DFT results

Compound & Symmetry & System & Functional & Remark & Result \\
\hline
SrPo & Fm-3m & - & M06-2X & - & theoretical max. energy gap near E_F 4.537 eV; theoretical energy of the lowest unoccupied state relative to the highest occupied state 4.537 eV \\
trigonal scandium gallium aluminum nitride ScGa2Al3N6 & P3m1 & neutral Ga-on-Al antisite defect (Ga_Al) (site 1 of 3), 36-atom cell & AM05 & - & theoretical max. energy gap near E_F 2.788 eV; theoretical energy of the lowest unoccupied state relative to the highest occupied state 2.788 eV \\
ZnMoO4 & C2/m & Cl substituting for O (site 3 of 5), 1 in 16 & PBEsol & - & total magnetic moment per cell 1 Bohr magnetons \\
tetragonal iridium nickel oxide IrNiO4 & I41md & (1 1 0)-oriented surface, 6.6 Å film & PBEsol & doubtful & highest spin moment of any atom 0.216 Bohr magnetons \\
orthorhombic potassium mercury aluminum sulfide KHg2AlS4 & I222 & (0 0 1)-oriented surface, 12.7 Å film & LDA & - & ionization potential 6.21 eV \\
VSeSH & Pm & - & optB88-vdW & - & energy of mixing ΔE_mix (reference states: VSe2H and VS2H, both in space group R3m) 0.867 meV per atom \\
tetragonal Ca5PdAg4 intermetallic & P4/mmm & - & PBEsol & - & electronic DOS in a window of about ±0.2 eV centered on the Fermi energy 0.625 states/eV per atom \\
cubic barium titanium tin oxide Ba2TiSnO6 & Fm-3m & - & HSE06 & - & theoretical max. energy gap near E_F 4.455 eV; theoretical energy of the lowest unoccupied state relative to the highest occupied state 4.455 eV \\
cubic ZrIr2Zn intermetallic & Fm-3m & (1 1 0)-oriented surface, 6.6 Å film & PET-OMat-S (machine-learned potential) & - & surface energy γ 1.81 J/m² \\
rhombohedral indium gallium antimonide In4Ga3Sb7 & R3 & neutral vacancy on the Sb sublattice (V_Sb) (site 1 of 3), 28-atom cell & r²SCAN & - & avg. 1NN radial relaxation around the defect (+ outward, − inward) -0.262 Å; largest atomic shift in the host crystal 1.016 Å \\
Cs2NbSBr5 & I4mm & Bi substituting for S, 1 in 4 & r²SCAN & doubtful: the run may have ended in a false, metastable or unconverged electronic or spin state & theoretical max. energy gap near E_F 0.917 eV; theoretical energy of the lowest unoccupied state relative to the highest occupied state 0.000 eV \\
tetragonal Ca2CuFeO3Se & P4/nmm & (1 0 0)-oriented surface, 7.6 Å film & HSE06 & doubtful & theoretical energy band gap 0.34 eV \\